Calculated properties

We ran r²SCAN-D4/SMD//B3LYP-D4 with no outer waters on the aqueous equilibrium [VO(OH)3] + H4SiO4 ⇌ [VO(H3SiO4)(OH)2] + H2O (ligand, in any protonation state: silicate) (remark: not checked against measurements, and ωB97M-V/SMD's mean absolute error on binding constants is 8.1 log units) and found that its log10 of the equilibrium constant at 25 °C is -0.2.

We ran optB88-vdW//r²SCAN+rVV10 on tetrakis(tert-butoxo)hafnium adsorbed on a full inhibitor layer of butanethiol (bound by BuSH → C4H9S* + ½ H2; 5.7 per nm²) on clean Ru(0001) (1.57 nm² cell) (remark: not checked against measurements) and found that its molecular adsorption energy (negative if bound) is -1.08 eV.